Crystal & System & Functional & Remark & Result \\
\hline
freestanding (100)-oriented tetragonal ZrO2 (P42/nmc) thin film with a thickness of 5 cation layers & indexed on a 3.6 × 3.6 × 5.2 Å cell, bare & r2SCAN+rVV10 & the same calculation in HSE06 missed its lab check; the k-mesh can miss a band edge & ionization energy (IE) from the bulk VBM to the mean vacuum level of the two faces 6.06 eV \\
a free-standing (100) film of 8 cation layers cut from tetragonal (P42/nmc) Hf0.5Zr0.5O2 & indexed on a 3.6 × 3.6 × 5.2 Å cell, Hf and Zr in alternate planes, 2×1 cell, bare & one-shot HSE06 on r2SCAN+rVV10 orbitals and geometries & not checked against measurements; it may have no barrier to the lower form; only metastable; the k-mesh can miss a band edge & IE (higher-E_vac face) 7.86 eV; ionisation potential referenced to the lower of the two faces' vacuum levels 6.36 eV; electron affinity referenced to the higher of the slab's two vacuum levels 3.64 eV; E_vac − E_CBM on the side where the vacuum level is lower 2.14 eV; calculated Eg (counting any surface states) 4.22 eV \\